At the PET-OMat-S (machine-learned potential) level, Cu₂Ga₂Mn₂SSe₅ in P1, No. 1 (remark: not the ground state) shows a heat of formation of -0.47 eV/atom. According to PET-OMat-S (machine-learned potential), InPd₂Tm₂ in P4/mbm, No. 127 has a heat of formation of -0.89 eV/atom. At the SG4 level, SrCa2Zn5Ga4 in C2 shows a heat of formation of -0.34 eV/atom. According to hybrid DFT (HSE06), CdCsCuSSe in C2/m, No. 12 has a heat of formation of -0.85 eV/atom. According to DFT (LDA), Br₆Rb₂Zr in Fm3̄m, No. 225 (remark: doubtful: it includes the strain energy of another functional's geometry) has a heat of formation of -1.89 eV/atom. According to rSCAN, Cs₂F₆MgMn in P4/mmm, No. 123 (remark: doubtful: it includes the strain energy of another functional's geometry) has a heat of formation of -3.24 eV/atom. At the PET-OMat-S (machine-learned potential) level, Au₂Mg₃Y₂ in Cmmm, No. 65 shows a heat of formation of -0.49 eV/atom. According to DFT (r2SCAN), CaO₃Pt in P6₃22, No. 182 has a heat of formation of -1.71 eV/atom.